First-principles data

| crystal | system | functional | remark | harmonic wavenumber of the band's lowest mode [cm-1] | harmonic wavenumber of the band's highest mode [cm-1] |
|---|---|---|---|---|---|
| (0001)-oriented β-Si3N4 with 6.0 NH2 and 6.0 NH surface species per nm² | band of the symmetric N-H stretch of weakly hydrogen-bonded NH2 bonded to Si (7 modes per cell) at the reacting site before the step N-H* + MoCl5 → N-MoCl4* + HCl, cell covering 1.5 square nanometres | r2SCAN+rVV10 | such values missed their lab check in r2SCAN+rVV10 | 3496 | 3500 |